In-Ga-Zn oxide (amorphous, 10:1:1 metal atomic ratio), O atom (bonded to 3 In; 3.98 Å from the defect) at an O vacancy holding one H (charge -1; as H on metal; the missing O was bonded to 3 In; nearest metals In at 2.1 Å, In at 2.2 Å, In at 2.3 Å, In at 2.6 Å and In at 3.6 Å) by LAK on r2SCAN geometries (remark: such values missed their lab check; a learned potential made the glass; it may ionize in a larger cell; metals trap two of the electrons, and in HSE06 such forms are almost never as stable as charge +1) → ¹⁷O C_Q 4.60 MHz
amorphous In-Ga-Zn oxide (In:Ga:Zn = 1:3:2), O atom (bonded to 1 In and 2 Ga at 1.86 to 2.19 Å), defect-free, quenched sample 5 by HSE06 on r2SCAN geometries (remark: such values missed their lab check; a learned potential made the glass; the sign means little, as η is near 1) → ¹⁷O C_Q 2.62 MHz
In-Ga-Zn oxide (amorphous, 1:4:1 metal atomic ratio), O atom (neighbours Ga at 1.81 Å (which has 4 O), Ga at 1.84 Å (4 O), Ga at 2.01 Å (5 O); 2.26 Å from the defect) at an O vacancy holding one H (charge +1; as H on metal; the missing O was bonded to 3 Ga; nearest metals Ga at 1.8 Å, Ga at 2.0 Å, Ga at 2.1 Å, Ga at 2.8 Å and Ga at 3.4 Å) by HSE06 on r2SCAN geometries (remark: such values missed their lab check; a learned potential made the glass) → ¹⁷O C_Q 6.32 MHz, asymmetry η_Q of the quadrupole coupling tensor 0.50
non-crystalline In-Zn oxide of metal composition In:Zn = 1:3, O atom (neighbours Zn at 1.93 Å (which has 4 O), Zn at 2.03 Å (4 O), Zn at 2.11 Å (4 O), In at 2.15 Å (5 O); 2.37 Å from the defect) at an O vacancy holding one H (charge -1; as H on metal; the missing O was bonded to 1 In and 3 Zn; nearest metals Zn at 1.5 Å, Zn at 2.0 Å, Zn at 2.1 Å, In at 2.1 Å and In at 3.5 Å) by DFT (r2SCAN) (remark: such values missed their lab check; a learned potential made the glass; it may ionize in a larger cell; metals trap two of the electrons, and in HSE06 such forms are almost never as stable as charge +1; the sign means little, as η is near 1) → ¹⁷O C_Q 2.75 MHz, asymmetry η_Q of the quadrupole coupling tensor 0.95
low-density amorphous InGaZnO4 (5.24 g/cm³), O atom (bonded to 2 Ga and 1 Zn; 2.69 Å from the defect) at interstitial H (charge +1; as a hydroxyl; nearest metals Ga at 2.4 Å, Ga at 2.5 Å, Ga at 2.5 Å, Ga at 2.6 Å and Zn at 2.8 Å) by LAK on r2SCAN geometries (remark: such values missed their lab check; a learned potential made the glass) → ¹⁷O C_Q 5.03 MHz
amorphous In-Ga-Zn oxide (In:Ga:Zn = 2:1:2), O atom (bonded to 1 Ga and 3 Zn; 3.15 Å from the defect) at an O vacancy holding one H (charge -1; as H on metal; the missing O was bonded to 1 In, 1 Ga and 1 Zn; nearest metals Ga at 1.9 Å, Zn at 1.9 Å, In at 2.2 Å, In at 3.5 Å and Ga at 3.5 Å) by LAK on r2SCAN geometries (remark: such values missed their lab check; a learned potential made the glass; it may ionize in a larger cell; metals trap two of the electrons, and in HSE06 such forms are almost never as stable as charge +1) → ¹⁷O C_Q 1.12 MHz
In-Ga-Zn oxide (amorphous, 3:1:1 metal atomic ratio), O atom (bonded to 3 In and 1 Zn at 2.01 to 2.15 Å), quenched structure 4, no defects by DFT (r2SCAN) (remark: such values missed their lab check; a learned potential made the glass) → ¹⁷O C_Q -1.30 MHz, asymmetry η_Q of the quadrupole coupling tensor 0.83
non-crystalline Ga-Zn oxide of metal composition Ga:Zn = 1:2, O atom (bonded to 1 Ga and 2 Zn; 2.84 Å from the defect) at an O vacancy holding one H (charge +1; as H on metal; the missing O was bonded to 2 Ga and 1 Zn; nearest metals Ga at 1.8 Å, Zn at 1.9 Å, Zn at 2.5 Å, Ga at 3.2 Å and Zn at 3.6 Å) by DFT (r2SCAN) (remark: such values missed their lab check; a learned potential made the glass; includes a lasting rearrangement of the glass) → ¹⁷O C_Q 5.42 MHz, asymmetry η_Q of the quadrupole coupling tensor 0.33
amorphous In-Ga-Zn oxide (In:Ga:Zn = 2:1:3), O atom (bonded to 2 Ga and 1 Zn at 1.85 to 1.91 Å), defect-free, quenched sample 1 by DFT (r2SCAN) (remark: such values missed their lab check; a learned potential made the glass) → ¹⁷O C_Q 4.93 MHz, asymmetry η_Q of the quadrupole coupling tensor 0.28
amorphous In-Ga-Zn oxide (In:Ga:Zn = 4:2:3), O atom (bonded to 3 In and 1 Zn; 2.77 Å from the defect) at interstitial H (charge -1; as H on metal; nearest metals In at 1.9 Å, In at 1.9 Å, Zn at 3.5 Å, Zn at 3.5 Å and In at 3.6 Å) by DFT (r2SCAN) (remark: such values missed their lab check; a learned potential made the glass; usually not the lowest form at this charge; includes a lasting rearrangement of the glass) → ¹⁷O C_Q 4.16 MHz, asymmetry η_Q of the quadrupole coupling tensor 0.18
amorphous In-Ga-Zn oxide (In:Ga:Zn = 3:1:2), O atom (bonded to 1 Ga and 3 Zn; 3.06 Å from the defect) at an O vacancy (charge 0; the missing O was bonded to 1 In, 1 Ga and 2 Zn; nearest metals Ga at 1.7 Å, In at 1.9 Å, Zn at 2.4 Å, Zn at 2.9 Å and Zn at 2.9 Å) by DFT (r2SCAN) (remark: such values missed their lab check; a learned potential made the glass; includes a lasting rearrangement of the glass) → ¹⁷O C_Q 3.15 MHz, asymmetry η_Q of the quadrupole coupling tensor 0.62
amorphous In-Ga-Zn oxide (In:Ga:Zn = 5:1:3), O atom (bonded to 3 In; 2.59 Å from the defect) at interstitial H (charge -1; as H on metal; nearest metals In at 1.8 Å, Zn at 1.9 Å, In at 2.7 Å, Zn at 2.8 Å and Zn at 3.6 Å) by HSE06 on r2SCAN geometries (remark: such values missed their lab check; a learned potential made the glass; usually not the lowest form at this charge) → ¹⁷O C_Q 5.17 MHz
non-crystalline Ga2O3, O atom (bonded to 3 Ga; 3.75 Å from the defect) at interstitial H (charge -1; as a hydroxyl; nearest metals Ga at 2.0 Å, Ga at 2.5 Å, Ga at 2.5 Å, Ga at 3.1 Å and Ga at 3.7 Å) by DFT (r2SCAN) (remark: such values missed their lab check; a learned potential made the glass; metals trap two of the electrons, and in HSE06 such forms are almost never as stable as charge +1) → ¹⁷O C_Q 6.11 MHz, asymmetry η_Q of the quadrupole coupling tensor 0.22
non-crystalline In2O3, O atom (bonded to 3 In; 3.09 Å from the defect) at interstitial H (charge +1; as a hydroxyl; nearest metals In at 2.6 Å, In at 2.6 Å, In at 2.9 Å, In at 3.0 Å and In at 3.2 Å) by LAK on r2SCAN geometries (remark: such values missed their lab check; a learned potential made the glass) → ¹⁷O C_Q -2.19 MHz
amorphous In-Zn oxide (In:Zn = 1:5), O atom (bonded to 2 In and 2 Zn; 3.11 Å from the defect) at an O vacancy holding one H (charge -1; as H on metal; the missing O was bonded to 3 In; nearest metals In at 2.1 Å, In at 2.1 Å, In at 2.3 Å, In at 3.5 Å and Zn at 3.5 Å) by DFT (r2SCAN) (remark: such values missed their lab check; a learned potential made the glass; it may ionize in a larger cell; metals trap two of the electrons, and in HSE06 such forms are almost never as stable as charge +1; the sign means little, as η is near 1) → ¹⁷O C_Q 1.62 MHz, asymmetry η_Q of the quadrupole coupling tensor 0.98
amorphous In-Ga-Zn oxide (In:Ga:Zn = 1:1:4), O atom (bonded to 3 In and 1 Ga; 3.26 Å from the defect) at interstitial H (charge -1; as a hydroxyl; nearest metals Zn at 2.3 Å, In at 2.6 Å, Ga at 2.7 Å, In at 2.8 Å and Ga at 2.8 Å) by DFT (r2SCAN) (remark: such values missed their lab check; a learned potential made the glass; it may ionize in a larger cell; metals trap two of the electrons, and in HSE06 such forms are almost never as stable as charge +1) → ¹⁷O C_Q -1.91 MHz, asymmetry η_Q of the quadrupole coupling tensor 0.62
non-crystalline In-Ga oxide of metal composition In:Ga = 1:2, O atom (bonded to 1 In and 2 Ga at 1.81 to 2.21 Å), quenched structure 2, no defects by r2SCAN with semicore states (remark: such values missed their lab check; a learned potential made the glass; the sign means little, as η is near 1) → ¹⁷O C_Q -4.65 MHz
non-crystalline Ga-Zn oxide of metal composition Ga:Zn = 1:1, O atom (bonded to 1 Ga and 3 Zn; 2.68 Å from the defect) at an O vacancy holding one H (charge -1; as H on metal; the missing O was bonded to 3 Ga; nearest metals Ga at 1.8 Å, Ga at 1.9 Å, Ga at 2.3 Å, Zn at 3.1 Å and Zn at 3.2 Å) by DFT (r2SCAN) (remark: such values missed their lab check; a learned potential made the glass; metals trap two of the electrons, and in HSE06 such forms are almost never as stable as charge +1) → ¹⁷O C_Q 2.49 MHz, asymmetry η_Q of the quadrupole coupling tensor 0.69
In-Ga-Zn oxide (amorphous, 2:1:1 metal atomic ratio), O atom (bonded to 2 In and 2 Ga; 3.65 Å from the defect) at an O vacancy holding one H (charge -1; as H on metal; the missing O was bonded to 2 In and 1 Ga; nearest metals In at 1.9 Å, Ga at 2.1 Å, In at 2.3 Å, Zn at 2.7 Å and Zn at 3.2 Å) by HSE06 on r2SCAN geometries (remark: such values missed their lab check; a learned potential made the glass; it may ionize in a larger cell; metals trap two of the electrons, and in HSE06 such forms are almost never as stable as charge +1) → ¹⁷O C_Q -2.82 MHz
amorphous In-Ga oxide (In:Ga = 1:1), O atom (bonded to 2 In and 1 Ga at 1.83 to 2.13 Å), defect-free, quenched sample 2 by DFT (r2SCAN) (remark: such values missed their lab check; a learned potential made the glass) → ¹⁷O C_Q 5.55 MHz, asymmetry η_Q of the quadrupole coupling tensor 0.24
non-crystalline In-Zn oxide of metal composition In:Zn = 5:1, O atom (bonded to 3 In and 1 Zn; 3.97 Å from the defect) at an O vacancy holding one H (charge -1; as H on metal; the missing O was bonded to 3 In; nearest metals In at 1.9 Å, In at 2.0 Å, In at 2.4 Å, In at 2.7 Å and Zn at 4.0 Å) by DFT (r2SCAN) (remark: such values missed their lab check; a learned potential made the glass; the structure isn't a minimum in HSE06; it may ionize in a larger cell; metals trap two of the electrons, and in HSE06 such forms are almost never as stable as charge +1; the sign means little, as η is near 1) → ¹⁷O C_Q -1.72 MHz, asymmetry η_Q of the quadrupole coupling tensor 0.94
non-crystalline In-Ga oxide of metal composition In:Ga = 3:1, O atom (bonded to 4 In at 2.09 to 2.48 Å), quenched structure 4, no defects by LAK on r2SCAN geometries (remark: such values missed their lab check; a learned potential made the glass) → ¹⁷O C_Q 3.20 MHz
In-Ga-Zn oxide (amorphous, 2:2:1 metal atomic ratio), O atom (neighbours Ga at 1.90 Å (which has 3 O), In at 2.14 Å (5 O), In at 2.14 Å (5 O); 2.89 Å from the defect) at interstitial H (charge -1; as H on metal; nearest metals Ga at 1.6 Å, In at 2.5 Å, Zn at 3.3 Å, Zn at 3.3 Å and In at 3.3 Å) by HSE06 on r2SCAN geometries (remark: such values missed their lab check; a learned potential made the glass; usually not the lowest form at this charge) → ¹⁷O C_Q 5.45 MHz, asymmetry η_Q of the quadrupole coupling tensor 0.49
non-crystalline In-Ga oxide of metal composition In:Ga = 1:5, O atom (bonded to 2 Ga; to 3 Ga without the defect; 2.82 Å from the defect) at interstitial H (charge -1; as a hydroxyl; nearest metals Ga at 2.5 Å, In at 2.6 Å, Ga at 2.7 Å, Ga at 3.0 Å and Ga at 3.1 Å) by LAK on r2SCAN geometries (remark: such values missed their lab check; a learned potential made the glass; metals trap two of the electrons, and in HSE06 such forms are almost never as stable as charge +1) → ¹⁷O C_Q -4.63 MHz